Nb₂SrO₄(010) (#57)
functional: r2SCAN+rVV10
E_surf: 1.3 J/m^2

FeMn₃(013) (#47)
functional: r2SCAN meta-GGA
E_surf: 1.9 J/m^2